Q: What does DFT-HSE06 give for the neutral V_{Co} defect in HfCoAl2 (P4/mmm) (32-atom supercell) (remark: doubtful)?
A: The net spin moment of the cell is 7.223 μB.